First-principles data

Calculations on hafnium substituting for lanthanum neighboring interstitial oxygen in hexagonal lanthanum oxide (charge 0, spin 1/2, about Cs symmetry, nucleus: La with 7 O at 2.33 to 2.92 Å, 5.27 Å from the atom with the most spin) with HSE (remark: this charge is never the stable one; the isotropic part lacks core polarization) yield a principal ¹³⁹La hyperfine coupling of smallest magnitude of -4.88 MHz, an intermediate-magnitude principal value of the HFC tensor A(¹³⁹La) of -6.37 MHz and a lanthanum-139 principal hyperfine constant A$_{zz}$ (largest in magnitude) of -6.57 MHz.